Formula; Symmetry; Case; Method; Work function [eV]
tetragonal CrV7; #139; (100) facet, 6.2 Å slab; HSE06; 4.99